Calculations on a Mo-for-Ge substitution in rutile GeO2 (P4_2/mnm) (net spin moment: 1 μB for charge +1, 2 μB for charge 0) with HISS (remark: such values missed their lab check) yield a vertical photoluminescence energy for electron capture at charge +1 of 1.31 eV, a vertical excitation energy from the defect level to the CBM, initial charge state 0 of 3.19 eV, a vertical emission energy for radiative capture of a hole by the defect in charge state 0 of 1.85 eV and a vertical excitation energy from the VBM to the defect level, initial charge state +1 of 3.73 eV.
Calculations on a C-for-La substitution in hexagonal La2O3 (net spin moment: 1 μB for charge -4, 0 μB for charge -5) with DD-r2SCAN (remark: the same atoms are lower as another defect; an unsure charge correction; the host also self-traps holes; such values missed their lab check) yield a vertical emission energy for radiative capture of a hole by the defect in charge state -5 of 3.87 eV and a vertical excitation energy from the VBM to the defect level, initial charge state -4 of 5.93 eV.
With DFT-r2SCAN, we obtain for a H interstitial defect complexed with an O interstitial in monoclinic HfO2 (P2_1/c) (N↑ − N↓ equivalent to 1 μB at q = -2 and 0 μB at q = -3, higher-lying local minimum at q = -2) (remark: one charge is never the lowest (negative U); the pair isn't bound at some charges; the host also self-traps holes; such energies were too low in their lab check) a vertical emission energy for radiative capture of a hole by the defect in charge state -3 of 0.74 eV and a vertical excitation energy from the VBM to the defect level, initial charge state -2 of 4.00 eV.
With HISS, we obtain for an Os-for-Sn substitution in cassiterite (SnO2) (N↑ − N↓ equivalent to 0 μB at q = +2 and 1 μB at q = +1, higher-lying local minimum at q = +1) (remark: a lower electronic state was found; such values missed their lab check) a vertical photoluminescence energy for electron capture at charge +2 of 1.65 eV, a vertical excitation energy from the defect level to the CBM, initial charge state +1 of 3.55 eV, a vertical emission energy for radiative capture of a hole by the defect in charge state +1 of 0.50 eV and a vertical excitation energy from the VBM to the defect level, initial charge state +2 of 2.40 eV.